First-principles data

Formula	Space group	Case	Theory	Result
RbCdBiBr6	No. 149	with the lattice vectors of CsCdBiBr6	DFT-PBEsol	shear modulus (VRH average) 3.75 GPa; VRH Young's modulus 9.84 GPa; single-crystal elastic constant C11 19.13 GPa; single-crystal elastic constant C12 9.05 GPa; single-crystal elastic constant C13 5.24 GPa
MnSnCl6	No. 149	with the lattice vectors of MgSnCl6	DFT-r2SCAN	total magnetic moment per atom 0.62 μB/atom